{"compound": "α-gallium oxide", "system": "C_{Ga} defect, charge +1, C relaxed off the site", "method": "r2SCAN + T-matrix", "remark": "not checked against measurements; the defect's scattering is probably a little low; a charged defect's resonance can depend on the cell's size", "ν_res, lowest resonant scattering frequency of phonons, sharp or broad, from phase shifts [THz]": 5.0}
{"compound": "ZnInGaO₄ (indium gallium zinc oxide)", "space_group": "R3m", "system": "Alᵢ defect, ordered model, charge +3", "method": "PBEsol (partly with r2SCAN force constants) + T-matrix", "remark": "not checked against measurements; the defect's scattering is probably a little low; a charged defect's resonance can depend on the cell's size; the real, disordered material conducts heat much less well", "ν_res, lowest resonant scattering frequency of phonons, sharp or broad, from phase shifts [THz]": 1.4}